Relaxed structures from a DFT study of TiI4 adsorbed on Al-terminated γ-TiAl(110) precovered with 3.7 CH3CH(CH2)CH3 per nm²

They can include metastable forms and reference structures, such as a clean host or a free molecule. Learned potentials proposed many of the starting structures, and made any amorphous part.

A slab (Al48C20H45I4Ti37, net moment 0.4 μB), relaxed in rev-vdW-DF2 with the first 48 atoms held:
154
Lattice="12.1905 0 0 -4.0635 11.2331 0 0 0 32.5" pbc="T T F"
Al 0 1.404 6
Al 4.064 1.404 6
Al 8.127 1.404 6
Al 0 4.212 6
Al 4.064 4.212 6
Al 8.127 4.212 6
Al 0 7.021 6
Al 4.064 7.021 6
Al 8.127 7.021 6
Al 0 9.829 6
Al 4.064 9.829 6
Al 8.127 9.829 6
Ti 2.032 0 7.404
Ti 6.095 0 7.404
Ti 10.159 0 7.404
Ti 2.032 2.808 7.404
Ti 6.095 2.808 7.404
Ti 10.159 2.808 7.404
Ti -2.032 5.617 7.404
Ti 2.032 5.617 7.404
Ti 6.095 5.617 7.404
Ti -2.032 8.425 7.404
Ti 2.032 8.425 7.404
Ti 6.095 8.425 7.404
Al 0 1.404 8.808
Al 4.064 1.404 8.808
Al 8.127 1.404 8.808
Al 0 4.212 8.808
Al 4.064 4.212 8.808
Al 8.127 4.212 8.808
Al 0 7.021 8.808
Al 4.064 7.021 8.808
Al 8.127 7.021 8.808
Al 0 9.829 8.808
Al 4.064 9.829 8.808
Al 8.127 9.829 8.808
Ti 2.032 0 10.212
Ti 6.095 0 10.212
Ti 10.159 0 10.212
Ti 2.032 2.808 10.212
Ti 6.095 2.808 10.212
Ti 10.159 2.808 10.212
Ti -2.032 5.617 10.212
Ti 2.032 5.617 10.212
Ti 6.095 5.617 10.212
Ti -2.032 8.425 10.212
Ti 2.032 8.425 10.212
Ti 6.095 8.425 10.212
Al 4.061 1.405 11.624
Al 8.107 1.384 11.61
Al 4.06 4.224 11.645
Al 8.13 4.215 11.583
Al -0.003 7.017 11.62
Al 8.148 7.045 11.6
Al -0.004 9.83 11.612
Al 4.055 9.778 11.605
Al 8.141 9.884 11.626
Al 0.017 1.428 11.713
Al 0.002 4.191 11.651
Al 4.04 6.999 11.693
Ti 6.142 2.809 12.982
Ti 10.056 2.797 13.029
Ti 6.17 5.63 12.978
Ti 10.12 5.618 12.996
Ti 6.143 8.441 12.974
Ti -2.053 8.515 13.041
Ti 2.06 11.138 13.013
Ti 6.029 11.231 13.018
Ti 1.988 8.356 13.124
Ti 2.076 0.072 13.172
Ti 2.126 2.85 13.216
Ti 1.957 5.566 13.18
Al -0.186 4.146 14.33
Al 8.123 4.232 14.311
Al 4.282 4.29 14.329
Al 4.157 9.738 14.281
Al 0.011 9.825 14.289
Al 8.039 9.889 14.33
Al 4.309 1.414 14.357
Al -0.203 7.004 14.36
Al 8.155 7.052 14.361
Al 8.089 1.394 14.715
Al 11.086 1.441 15.12
H 2.442 6.097 15.13
C 1.763 7.01 15.116
Al 5.297 7.017 15.133
H 2.462 7.905 15.126
H 1.673 0.561 15.213
C 2.399 1.429 15.226
H 1.763 2.358 15.302
H 6.546 0.441 16.409
H 4.292 1.126 16.401
H -0.075 6.872 16.396
C 1.041 7.018 16.522
C 7.558 0.855 16.61
C 3.191 1.305 16.597
H 0.913 9.203 16.642
H 10.226 3.952 16.763
H 1.332 4.887 16.813
H -1.284 10.395 16.779
H 3.453 3.461 16.861
H 7.526 3.73 16.902
H 6.326 9.535 16.856
H 4.109 11.2 16.862
H 5.902 3.029 17.012
C 11.276 1.399 17.11
C 5.168 7.001 17.127
H 0.362 3.11 17.342
C 1.169 8.336 17.277
H 3.995 8.807 17.326
C 2.753 0.077 17.393
H 11.971 0.583 17.379
C 3.15 2.573 17.442
C 1.468 5.826 17.371
H 4.456 6.202 17.404
H 10.288 1.049 17.464
C 6.861 3.127 17.548
H 6.154 6.626 17.471
I 9.443 7.493 17.473
H 2.531 5.911 17.638
H 2.196 8.486 17.63
H 1.721 0.201 17.753
C 7.472 1.76 17.849
C -0.527 2.691 17.849
H 2.138 2.749 17.827
C 10.583 3.77 17.791
C 4.822 8.306 17.869
C 5.99 9.288 17.878
H 0.499 8.341 18.15
H 8.496 1.927 18.223
H -1.227 4.723 18.188
H 3.83 2.483 18.302
H 0.882 5.776 18.3
H -0.661 11.158 18.27
H 9.713 3.494 18.406
H 6.849 8.865 18.419
H 5.714 10.227 18.382
H 6.687 3.711 18.466
H 5.658 0.858 18.664
C 6.7 1.051 18.971
H 7.157 0.078 19.211
C -0.155 2.416 19.311
H 3.485 7.364 19.335
C 4.357 8.036 19.305
H 0.664 1.685 19.398
H 11.167 2.002 19.85
H 0.15 3.34 19.83
H 4.083 8.971 19.821
H 6.676 1.655 19.893
H 5.165 7.558 19.881
Ti 9.434 7.434 20.097
I 7.751 5.64 20.851
I -0.392 6.849 20.948
I -3.411 9.777 20.932

A slab (Al48C20H45I4Ti37, net moment 0.4 μB), relaxed in rev-vdW-DF2 with the first 48 atoms held:
154
Lattice="12.1905 0 0 -4.0635 11.2331 0 0 0 32.5" pbc="T T F"
Al 0 1.404 6
Al 4.064 1.404 6
Al 8.127 1.404 6
Al 0 4.212 6
Al 4.064 4.212 6
Al 8.127 4.212 6
Al 0 7.021 6
Al 4.064 7.021 6
Al 8.127 7.021 6
Al 0 9.829 6
Al 4.064 9.829 6
Al 8.127 9.829 6
Ti 2.032 0 7.404
Ti 6.095 0 7.404
Ti 10.159 0 7.404
Ti 2.032 2.808 7.404
Ti 6.095 2.808 7.404
Ti 10.159 2.808 7.404
Ti -2.032 5.617 7.404
Ti 2.032 5.617 7.404
Ti 6.095 5.617 7.404
Ti -2.032 8.425 7.404
Ti 2.032 8.425 7.404
Ti 6.095 8.425 7.404
Al 0 1.404 8.808
Al 4.064 1.404 8.808
Al 8.127 1.404 8.808
Al 0 4.212 8.808
Al 4.064 4.212 8.808
Al 8.127 4.212 8.808
Al 0 7.021 8.808
Al 4.064 7.021 8.808
Al 8.127 7.021 8.808
Al 0 9.829 8.808
Al 4.064 9.829 8.808
Al 8.127 9.829 8.808
Ti 2.032 0 10.212
Ti 6.095 0 10.212
Ti 10.159 0 10.212
Ti 2.032 2.808 10.212
Ti 6.095 2.808 10.212
Ti 10.159 2.808 10.212
Ti -2.032 5.617 10.212
Ti 2.032 5.617 10.212
Ti 6.095 5.617 10.212
Ti -2.032 8.425 10.212
Ti 2.032 8.425 10.212
Ti 6.095 8.425 10.212
Al 4.061 1.406 11.626
Al 8.109 1.385 11.61
Al 4.061 4.225 11.646
Al 8.132 4.216 11.583
Al -0.003 7.018 11.62
Al 8.149 7.046 11.6
Al -0.003 9.831 11.612
Al 4.056 9.778 11.605
Al 8.142 9.885 11.627
Al 0.018 1.428 11.714
Al 0.003 4.192 11.651
Al 4.04 7 11.693
Ti 10.094 -0.001 13.019
Ti 6.144 2.812 12.982
Ti 10.058 2.799 13.029
Ti 6.172 5.633 12.978
Ti 10.122 5.62 12.995
Ti 6.144 8.443 12.973
Ti -2.05 8.517 13.041
Ti 2.063 11.14 13.014
Ti 1.989 8.357 13.122
Ti 2.078 0.074 13.176
Ti 2.128 2.851 13.219
Ti 1.958 5.567 13.178
Al -0.183 4.149 14.33
Al 8.125 4.235 14.31
Al 4.285 4.295 14.329
Al 4.158 9.74 14.283
Al 0.013 9.827 14.29
Al 8.041 9.889 14.331
Al 4.314 1.416 14.357
Al -0.2 7.005 14.361
Al 8.159 7.054 14.359
Al 8.094 1.397 14.715
Al 11.097 1.444 15.116
H 2.449 6.099 15.12
C 1.769 7.013 15.11
Al 5.31 7.017 15.138
H 2.471 7.907 15.116
H 1.686 0.565 15.228
C 2.409 1.434 15.236
H 1.774 2.362 15.315
H 6.552 0.482 16.435
H 4.314 1.126 16.393
H -0.052 6.863 16.409
C 1.062 7.019 16.524
C 7.572 0.881 16.619
C 3.216 1.31 16.599
H 0.914 9.202 16.64
H 10.267 3.964 16.763
H 1.374 4.891 16.82
H -1.264 10.403 16.791
H 3.492 3.466 16.853
H 7.576 3.763 16.88
H 6.348 9.554 16.852
H 4.113 11.221 16.873
H 5.946 3.08 17.022
C 11.306 1.406 17.105
C 5.204 7.013 17.133
H 0.407 3.107 17.318
C 1.19 8.341 17.272
H 4.022 8.816 17.326
C 2.783 0.086 17.403
H -0.191 0.587 17.367
C 3.19 2.582 17.441
C 1.512 5.833 17.371
H 4.506 6.207 17.425
H 10.32 1.062 17.471
C 6.913 3.173 17.541
H 6.198 6.653 17.468
I 9.465 7.491 17.483
H 2.579 5.928 17.62
H 2.223 8.502 17.605
H 1.755 0.214 17.774
C 7.517 1.803 17.847
C -0.48 2.697 17.836
H 2.185 2.765 17.838
C 10.638 3.785 17.787
C 4.851 8.32 17.869
C 6.015 9.307 17.875
H 8.549 1.965 18.2
H -1.158 4.738 18.171
H 0.537 8.341 18.157
H 3.882 2.49 18.292
H 0.941 5.784 18.31
H -0.622 11.167 18.273
H 9.774 3.521 18.416
H 6.876 8.89 18.417
H 5.734 10.246 18.376
H 6.761 3.769 18.455
H 5.71 0.928 18.709
C 6.76 1.117 18.994
H 7.213 0.143 19.238
C -0.095 2.426 19.295
H 3.518 7.378 19.339
C 4.387 8.053 19.306
H 0.717 1.687 19.378
H 11.228 2.023 19.845
H 0.224 3.349 19.807
H 4.108 8.989 19.818
H 6.759 1.734 19.907
H 5.198 7.582 19.885
Ti 9.466 7.442 20.103
I 7.776 5.66 20.872
I -0.36 6.847 20.947
I -3.366 9.793 20.929

A slab (Al48C20H45I4Ti37, net moment 0.4 μB), relaxed in rev-vdW-DF2 with the first 48 atoms held:
154
Lattice="12.1905 0 0 -4.0635 11.2331 0 0 0 32.5" pbc="T T F"
Al 0 1.404 6
Al 4.064 1.404 6
Al 8.127 1.404 6
Al 0 4.212 6
Al 4.064 4.212 6
Al 8.127 4.212 6
Al 0 7.021 6
Al 4.064 7.021 6
Al 8.127 7.021 6
Al 0 9.829 6
Al 4.064 9.829 6
Al 8.127 9.829 6
Ti 2.032 0 7.404
Ti 6.095 0 7.404
Ti 10.159 0 7.404
Ti 2.032 2.808 7.404
Ti 6.095 2.808 7.404
Ti 10.159 2.808 7.404
Ti -2.032 5.617 7.404
Ti 2.032 5.617 7.404
Ti 6.095 5.617 7.404
Ti -2.032 8.425 7.404
Ti 2.032 8.425 7.404
Ti 6.095 8.425 7.404
Al 0 1.404 8.808
Al 4.064 1.404 8.808
Al 8.127 1.404 8.808
Al 0 4.212 8.808
Al 4.064 4.212 8.808
Al 8.127 4.212 8.808
Al 0 7.021 8.808
Al 4.064 7.021 8.808
Al 8.127 7.021 8.808
Al 0 9.829 8.808
Al 4.064 9.829 8.808
Al 8.127 9.829 8.808
Ti 2.032 0 10.212
Ti 6.095 0 10.212
Ti 10.159 0 10.212
Ti 2.032 2.808 10.212
Ti 6.095 2.808 10.212
Ti 10.159 2.808 10.212
Ti -2.032 5.617 10.212
Ti 2.032 5.617 10.212
Ti 6.095 5.617 10.212
Ti -2.032 8.425 10.212
Ti 2.032 8.425 10.212
Ti 6.095 8.425 10.212
Al 0.015 1.347 11.64
Al 4.068 1.423 11.609
Al 8.114 1.411 11.613
Al 0.003 4.16 11.606
Al 4.064 4.224 11.605
Al 8.118 4.219 11.616
Al 0.006 7.038 11.55
Al 4.066 7.023 11.6
Al 8.121 7.05 11.619
Al 0.015 9.835 11.605
Al 4.056 9.838 11.617
Al 8.118 9.825 11.752
Ti -1.93 5.612 12.914
Ti 1.962 5.588 12.929
Ti 6.057 0.039 13.025
Ti 10.216 2.738 13.041
Ti 2.056 2.768 13.04
Ti 5.988 2.843 13.041
Ti 2.02 8.425 12.979
Ti -1.921 8.475 13.037
Ti 2.2 0.013 13.101
Ti 6.066 5.629 13.128
Ti 5.995 11.21 13.142
Ti 5.99 8.424 13.152
Al 0.038 7.008 14.215
Al 0.086 1.376 14.31
Al 8.005 1.45 14.334
Al 8.243 4.229 14.302
Al 8.216 6.937 14.265
Al 3.978 4.231 14.375
Al 3.93 6.998 14.35
Al 3.855 9.848 14.387
Al -0.052 4.2 14.67
Al 4.088 1.447 14.794
Al 0.267 9.739 14.783
H 6.534 8.943 15.132
C 5.869 9.858 15.104
H 6.607 10.725 15.067
Al -2.299 10.637 15.59
Ti 6.225 5.537 16.079
H 4.045 9.91 16.401
H 9.375 0.905 16.517
H -0.217 5.96 16.54
C 5.17 9.963 16.514
C -0.111 4.856 16.605
H -0.335 8.195 16.698
C 4.279 1.334 16.81
I 7.491 3.109 16.793
I 3.484 5.833 16.776
I 8.588 7.058 16.814
H 2.264 8.435 16.841
C 0.225 9.152 16.762
H 5.342 1.045 16.863
H 11.148 2.283 16.856
H 2.094 2.954 16.932
H 5.474 7.855 16.916
H 0.885 4.692 17.048
H 10.017 4.502 17.079
C 9.508 0.056 17.202
H 3.737 0.436 17.154
H 8.21 10.034 17.331
H 2.448 10.873 17.345
H 0.519 0.498 17.356
C 5.514 8.816 17.446
H -0.412 9.793 17.394
C -3.112 10.713 17.424
H 4.542 3.351 17.509
C 1.532 8.887 17.541
H 10.547 0.082 17.554
C -1.193 4.335 17.557
C 4.013 2.438 17.832
C 11.151 2.844 17.806
H 6.529 8.927 17.85
C 2.525 2.74 17.924
H 8.848 0.196 18.07
C 2.149 10.155 18.122
H 1.996 1.869 18.332
H -0.089 2.639 18.319
H 0.877 6.948 18.335
H 4.814 8.748 18.29
H 10.336 2.456 18.438
H 2.316 3.593 18.592
H -1.706 8.524 18.587
C 1.3 7.897 18.69
H 3.033 9.913 18.731
H -1.317 6.163 18.764
C -2.511 10.556 18.843
H 1.43 10.666 18.78
C -1.198 5.078 18.898
H -1.525 11.053 18.865
I 6.207 5.597 19.031
H 5.647 1.913 19.197
C 4.56 2.085 19.221
H 2.241 7.674 19.22
C -2.309 9.108 19.293
H -0.25 4.91 19.438
H 0.598 8.325 19.425
H 8.912 8.599 19.421
H 10.167 4.727 19.539
H 4.08 1.173 19.613
H 0.529 1.088 19.68
C 0.658 0.016 19.883
H 4.372 2.902 19.935
H 7.784 10.787 19.893
H -1.798 9.084 20.268
H -2.98 11.146 20.893

A slab (Al48C20H45I4Ti37, net moment 0.4 μB), relaxed in rev-vdW-DF2 with the first 48 atoms held:
154
Lattice="12.1905 0 0 -4.0635 11.2331 0 0 0 32.5" pbc="T T F"
Al 0 1.404 6
Al 4.064 1.404 6
Al 8.127 1.404 6
Al 0 4.212 6
Al 4.064 4.212 6
Al 8.127 4.212 6
Al 0 7.021 6
Al 4.064 7.021 6
Al 8.127 7.021 6
Al 0 9.829 6
Al 4.064 9.829 6
Al 8.127 9.829 6
Ti 2.032 0 7.404
Ti 6.095 0 7.404
Ti 10.159 0 7.404
Ti 2.032 2.808 7.404
Ti 6.095 2.808 7.404
Ti 10.159 2.808 7.404
Ti -2.032 5.617 7.404
Ti 2.032 5.617 7.404
Ti 6.095 5.617 7.404
Ti -2.032 8.425 7.404
Ti 2.032 8.425 7.404
Ti 6.095 8.425 7.404
Al 0 1.404 8.808
Al 4.064 1.404 8.808
Al 8.127 1.404 8.808
Al 0 4.212 8.808
Al 4.064 4.212 8.808
Al 8.127 4.212 8.808
Al 0 7.021 8.808
Al 4.064 7.021 8.808
Al 8.127 7.021 8.808
Al 0 9.829 8.808
Al 4.064 9.829 8.808
Al 8.127 9.829 8.808
Ti 2.032 0 10.212
Ti 6.095 0 10.212
Ti 10.159 0 10.212
Ti 2.032 2.808 10.212
Ti 6.095 2.808 10.212
Ti 10.159 2.808 10.212
Ti -2.032 5.617 10.212
Ti 2.032 5.617 10.212
Ti 6.095 5.617 10.212
Ti -2.032 8.425 10.212
Ti 2.032 8.425 10.212
Ti 6.095 8.425 10.212
Al 4.066 1.407 11.622
Al 8.108 1.384 11.614
Al 4.063 4.226 11.648
Al 8.13 4.206 11.593
Al -0.008 7.014 11.622
Al 8.149 7.039 11.6
Al -0.006 9.831 11.607
Al 4.056 9.78 11.591
Al 8.14 9.885 11.627
Al 0.016 1.429 11.709
Al 0 4.195 11.653
Al 4.042 7.001 11.696
Ti 6.147 2.8 13.005
Ti 10.062 2.792 13.033
Ti 6.172 5.621 12.979
Ti 10.115 5.615 13.005
Ti 6.151 8.437 12.971
Ti -2.057 8.511 13.039
Ti 2.054 11.14 13.008
Ti 6.038 11.23 13.017
Ti 1.979 8.358 13.113
Ti 2.073 0.072 13.152
Ti 2.12 2.853 13.195
Ti 1.956 5.572 13.184
Al 4.153 9.707 14.245
Al -0.187 4.153 14.337
Al 8.119 4.216 14.331
Al 4.274 4.288 14.334
Al 0 9.832 14.283
Al 8.032 9.89 14.344
Al 4.297 1.413 14.362
Al -0.202 7.01 14.367
Al 8.153 7.045 14.356
Al 8.039 1.374 14.717
C 1.772 7.041 15.11
Al 5.279 6.976 15.12
H 2.499 7.917 15.061
H 1.626 0.563 15.156
C 2.342 1.443 15.15
Al 11.039 1.47 15.153
H 1.686 2.367 15.201
H 2.425 6.111 15.152
H 4.22 1.282 16.367
H -0.028 7.113 16.443
H 2.965 10.992 16.396
C 3.105 1.377 16.533
C 1.097 7.155 16.535
C 7.868 0.468 16.555
H 1.107 9.347 16.586
H 4.712 11.064 16.613
H 9.916 3.929 16.699
H -1.177 10.45 16.735
H 3.225 3.541 16.772
H 6.741 4.877 16.892
H 1.25 5.024 16.918
C 11.265 1.526 17.142
C 5.13 7.197 17.098
H 5.978 2.37 17.234
C 1.375 8.486 17.224
C 2.748 0.131 17.332
H 0.145 3.383 17.275
H 4.213 7.773 17.314
H -0.108 0.836 17.416
C 2.954 2.648 17.358
C 1.45 5.975 17.432
H 5.961 7.883 17.363
I -2.7 7.897 17.496
H 2.444 8.587 17.466
H 1.694 0.158 17.645
H 10.358 1.054 17.562
H 1.916 2.764 17.691
C 10.311 3.85 17.725
H 4.422 5.23 17.658
H 2.515 6.002 17.699
C -0.689 2.892 17.814
C 7.653 1.147 17.918
C 6.544 5.249 17.913
H 5.523 0.818 18.009
C 6.226 1.668 18.047
H 8.339 2.005 18.002
C 5.189 5.952 18.002
H -1.592 4.862 18.05
H 3.368 0.051 18.237
H 3.599 2.611 18.248
H 7.357 5.939 18.18
H 0.799 8.561 18.159
H 9.49 3.525 18.384
H 0.859 6.003 18.361
H 6.596 4.393 18.6
H 6.069 2.185 19.007
H 3.21 10.546 19.033
H 4.923 11.023 19.005
C 7.959 0.178 19.066
C -0.275 2.732 19.282
H 0.606 2.08 19.396
C 4.872 6.316 19.457
H 3.883 6.793 19.548
H -0.048 3.706 19.747
H 5.62 7.025 19.847
H 11.094 2.272 19.856
H 7.836 0.665 20.048
H 4.882 5.425 20.106
Ti -2.756 8.238 20.088
I 7.518 9.885 20.566
I -0.499 9.222 20.87
I 9.042 5.95 21.187

A slab (Al48C20H45I4Ti37, net moment 0.6 μB), relaxed in rev-vdW-DF2 with the first 48 atoms held:
154
Lattice="12.1905 0 0 -4.0635 11.2331 0 0 0 32.5" pbc="T T F"
Al 0 1.404 6
Al 4.064 1.404 6
Al 8.127 1.404 6
Al 0 4.212 6
Al 4.064 4.212 6
Al 8.127 4.212 6
Al 0 7.021 6
Al 4.064 7.021 6
Al 8.127 7.021 6
Al 0 9.829 6
Al 4.064 9.829 6
Al 8.127 9.829 6
Ti 2.032 0 7.404
Ti 6.095 0 7.404
Ti 10.159 0 7.404
Ti 2.032 2.808 7.404
Ti 6.095 2.808 7.404
Ti 10.159 2.808 7.404
Ti -2.032 5.617 7.404
Ti 2.032 5.617 7.404
Ti 6.095 5.617 7.404
Ti -2.032 8.425 7.404
Ti 2.032 8.425 7.404
Ti 6.095 8.425 7.404
Al 0 1.404 8.808
Al 4.064 1.404 8.808
Al 8.127 1.404 8.808
Al 0 4.212 8.808
Al 4.064 4.212 8.808
Al 8.127 4.212 8.808
Al 0 7.021 8.808
Al 4.064 7.021 8.808
Al 8.127 7.021 8.808
Al 0 9.829 8.808
Al 4.064 9.829 8.808
Al 8.127 9.829 8.808
Ti 2.032 0 10.212
Ti 6.095 0 10.212
Ti 10.159 0 10.212
Ti 2.032 2.808 10.212
Ti 6.095 2.808 10.212
Ti 10.159 2.808 10.212
Ti -2.032 5.617 10.212
Ti 2.032 5.617 10.212
Ti 6.095 5.617 10.212
Ti -2.032 8.425 10.212
Ti 2.032 8.425 10.212
Ti 6.095 8.425 10.212
Al 4.06 1.383 11.548
Al 0.015 1.346 11.645
Al 8.124 1.448 11.63
Al 0.004 4.162 11.602
Al 4.045 4.225 11.561
Al 8.128 4.227 11.638
Al -0.003 7.012 11.578
Al 8.13 7.037 11.641
Al 4.063 7.063 11.58
Al 0.014 9.808 11.589
Al 4.066 9.867 11.612
Al 8.125 9.816 11.786
Ti 2.023 5.627 12.871
Ti 6.044 0.069 13.018
Ti 2.117 2.713 12.974
Ti 5.851 2.822 13.012
Ti 2.033 8.483 12.954
Ti 5.891 5.644 13.117
Ti -1.893 8.395 13.094
Ti -1.792 11.181 13.118
Ti 10.053 0.041 13.158
Ti 10.304 2.778 13.229
Ti -1.838 5.531 13.158
Ti 5.963 8.44 13.166
Al 7.927 4.204 14.242
Al 0.235 1.278 14.301
Al 7.95 1.496 14.31
Al 0.349 4.162 14.346
Al 8.145 6.87 14.257
Al 0.183 7.027 14.265
Al 3.922 4.233 14.388
Al 3.871 7.045 14.371
Al 3.838 9.901 14.38
Al 4.008 1.446 14.846
Al 0.37 9.75 14.843
C 5.84 9.92 15.119
H 6.594 10.771 15.068
H 6.481 8.996 15.183
H 10.117 3.285 15.434
C -1.414 4.184 15.387
H 10.114 5.074 15.463
Al -2.289 10.452 15.57
Ti 6.035 5.658 16.098
H 3.999 10.131 16.379
H 9.445 1.016 16.505
H 0.578 4.149 16.456
C 5.121 10.087 16.515
C -0.522 4.154 16.695
C 4.265 1.402 16.849
I 7.479 3.317 16.85
I 3.231 5.848 16.772
I 8.381 7.164 16.814
H -0.104 8.23 16.79
C 0.373 9.229 16.84
H 5.347 1.192 16.867
H -0.588 1.991 16.886
H 5.216 7.964 16.942
H 2.025 2.892 16.979
H -0.611 6.315 17.013
H 2.438 8.616 17.029
C 9.543 0.166 17.196
H 3.796 0.475 17.218
H 0.694 0.464 17.341
H -0.337 9.83 17.432
H 8.19 10.063 17.355
C -3.058 10.638 17.42
H 2.504 11.097 17.395
H 10.586 0.128 17.538
C -0.786 2.888 17.492
H 4.45 3.435 17.527
C 5.352 8.925 17.46
C -0.734 5.376 17.575
C 1.666 9.082 17.673
H 10.35 2.863 17.807
C 3.966 2.503 17.866
H 6.369 8.943 17.868
C 2.468 2.736 17.976
H -1.748 5.366 17.999
H 8.9 0.346 18.07
C 2.208 10.408 18.198
H 4.646 8.934 18.301
H 1.989 1.852 18.417
H -0.154 2.849 18.389
H -0.012 5.369 18.405
H 2.227 3.6 18.618
H 1.039 7.19 18.596
H -1.654 8.428 18.564
C -2.466 10.457 18.837
H 1.446 10.918 18.802
C 1.446 8.166 18.885
H 3.079 10.239 18.851
H -1.485 10.966 18.87
I 5.974 5.767 19.05
H 5.63 2.067 19.229
C 4.537 2.193 19.256
C -2.254 9.007 19.278
H 2.389 7.991 19.428
H 8.971 8.495 19.416
H 0.734 8.632 19.586
H 0.531 0.971 19.657
H 4.095 1.268 19.663
H 7.824 10.65 19.886
C -3.377 11.138 19.873
H 4.317 3.012 19.959
H -1.734 8.983 20.249
H -2.952 11.057 20.886

A slab (Al48C20H45I4Ti37, net moment 0.2 μB), relaxed in rev-vdW-DF2 with the first 48 atoms held:
154
Lattice="12.1905 0 0 -4.0635 11.2331 0 0 0 32.5" pbc="T T F"
Al 0 1.404 6
Al 4.064 1.404 6
Al 8.127 1.404 6
Al 0 4.212 6
Al 4.064 4.212 6
Al 8.127 4.212 6
Al 0 7.021 6
Al 4.064 7.021 6
Al 8.127 7.021 6
Al 0 9.829 6
Al 4.064 9.829 6
Al 8.127 9.829 6
Ti 2.032 0 7.404
Ti 6.095 0 7.404
Ti 10.159 0 7.404
Ti 2.032 2.808 7.404
Ti 6.095 2.808 7.404
Ti 10.159 2.808 7.404
Ti -2.032 5.617 7.404
Ti 2.032 5.617 7.404
Ti 6.095 5.617 7.404
Ti -2.032 8.425 7.404
Ti 2.032 8.425 7.404
Ti 6.095 8.425 7.404
Al 0 1.404 8.808
Al 4.064 1.404 8.808
Al 8.127 1.404 8.808
Al 0 4.212 8.808
Al 4.064 4.212 8.808
Al 8.127 4.212 8.808
Al 0 7.021 8.808
Al 4.064 7.021 8.808
Al 8.127 7.021 8.808
Al 0 9.829 8.808
Al 4.064 9.829 8.808
Al 8.127 9.829 8.808
Ti 2.032 0 10.212
Ti 6.095 0 10.212
Ti 10.159 0 10.212
Ti 2.032 2.808 10.212
Ti 6.095 2.808 10.212
Ti 10.159 2.808 10.212
Ti -2.032 5.617 10.212
Ti 2.032 5.617 10.212
Ti 6.095 5.617 10.212
Ti -2.032 8.425 10.212
Ti 2.032 8.425 10.212
Ti 6.095 8.425 10.212
Al 8.119 1.367 11.621
Al 0 4.228 11.618
Al 4.066 4.241 11.627
Al 8.123 4.176 11.618
Al -0.001 7.017 11.624
Al 8.139 7.023 11.591
Al -0.004 9.821 11.627
Al 4.053 9.81 11.648
Al 8.144 9.846 11.598
Al 0.014 1.434 11.652
Al 4.061 1.407 11.652
Al 4.05 7.022 11.699
Ti 2.022 0.034 13.026
Ti 10.211 0 13.023
Ti 6.098 2.769 13.006
Ti 10.112 2.797 13.016
Ti 6.176 5.595 12.972
Ti 10.092 5.572 13.031
Ti -2.055 8.432 13.005
Ti 6.147 8.451 12.986
Ti 2.048 2.896 13.07
Ti 1.995 11.167 13.086
Ti 1.982 5.65 13.165
Ti 1.961 8.411 13.174
Al 8.14 1.339 14.33
Al -0.102 4.192 14.293
Al 4.203 4.283 14.302
Al 8.141 7.032 14.33
Al -0.125 9.846 14.334
Al 4.174 9.81 14.339
Al 8.163 9.823 14.311
Al -0.22 7.004 14.372
Al 8.132 4.181 14.693
Al 0.286 1.415 14.755
Al 3.941 1.424 14.764
H 2.435 6.116 15.145
Al 5.238 6.986 15.086
C 1.723 7.002 15.154
H 2.384 7.923 15.192
H -0.127 6.843 16.423
H 2.163 11.213 16.51
H 10.507 4.524 16.616
C 0.995 6.934 16.561
C -0.21 1.517 16.7
C 4.083 1.812 16.749
H 10.976 1.974 16.695
C 7.741 4.168 16.677
H 4.689 2.737 16.841
H 6.807 3.581 16.773
H 1.203 4.763 16.756
H 0.843 9.097 16.803
H -2.32 10.806 16.844
H 7.348 10.677 16.935
H 3.052 2.108 17.029
H 7.468 5.204 16.953
C 4.892 7.051 17.046
H 7.618 7.765 17.056
H 0.457 2.251 17.197
H 3.803 7.175 17.16
C 1.37 5.678 17.349
H 5.517 9.114 17.316
H 9.079 2.622 17.363
C 1.175 8.213 17.372
C 11.956 0.219 17.52
C 6.085 0.435 17.503
H 6.711 1.343 17.542
H 5.126 6.058 17.478
C 10.056 4.519 17.623
H 2.432 5.698 17.637
H 2.231 8.371 17.633
C 8.797 3.653 17.662
H -0.04 11.085 17.653
C 4.616 0.781 17.758
C -2.88 10.948 17.784
H 9.805 5.565 17.877
C 5.608 8.149 17.858
C 7.093 7.836 18.027
H -1.377 4.167 18.34
H 0.766 5.608 18.265
H 0.591 8.166 18.303
H -2.873 9.991 18.33
H 2.406 10.966 18.262
H 1.734 0.449 18.393
H 7.225 6.875 18.55
H 7.6 8.612 18.617
H 10.145 0.691 18.657
C 11.197 0.418 18.838
C 8.253 3.585 19.096
H 3.897 8.616 19.141
C 4.439 1.284 19.197
H 7.355 2.951 19.157
C 4.954 8.322 19.233
H 11.659 1.232 19.422
H 3.388 1.529 19.415
H 5.031 2.201 19.357
H 7.978 4.593 19.45
H 7.15 10.743 19.461
H 9.006 3.18 19.791
H 4.988 7.375 19.797
H 5.465 9.093 19.831
H 4.774 0.532 19.931
I -1.888 7.524 20.384
I 0.445 4.099 21.116
I 1.982 7.936 21.814
Ti -0.115 6.474 21.921
I -1.004 6.386 24.31
